[HSE06] Ag2ZnIn2S5 (space group #5): calculated least direct gap = 1.59 eV, calculated band gap with spin-orbit coupling = 1.58 eV, density = 4.69 g/cm³, energy above competing phases = 20 meV/atom
[HSE06] NaYTe4 (space group #125): calculated least direct gap = 1.65 eV